Compound  Space group  Case  Functional  Energy relative to the unstrained cell [meV/atom]  Uniaxial stress, positive in tension [GPa]
Ca3NSb  Pm-3m  +1.6% uniaxial strain along [001]  LDA  2.192  2.102